| compound | space group | case | method | mean Fermi velocity [×10⁵ m/s] |
|---|---|---|---|---|
| titanium phosphide | P6₃/mmc | r2SCAN lattice parameters and atomic positions | r²SCAN | 3.74 |
| ZnPd₂ | Pnma | geometry optimized at the r²SCAN level, axis convention b < a < c | r²SCAN | 7.49 |